The (010) surface of imiterite (Ag2HgS2) (space group P21/c) (7.9 Å film) was studied in DFT-r2SCAN, where its ionization energy equals 5.4 eV. Ga-site Hg (HgGa) in TaCuGa$_{2}$ intermetallic (space group P4/mmm) (sublattice concentration 1/16) was studied in DFT-r2SCAN, where its density of states within about 0.4 eV of the Fermi level equals 0.219 states/eV per atom. Within BEEF-vdW, the sodium lithium rhenium iodide NaLiReI$_{6}$ (space group P312) (remark: not the ground state) is found to have a largest spin moment on one atom of 2.262 μB. Within DFT-HSE06, Ag5Al7 (space group Pm) is found to have a density of states within about 0.4 eV of the Fermi level of 0.247 states/eV per atom.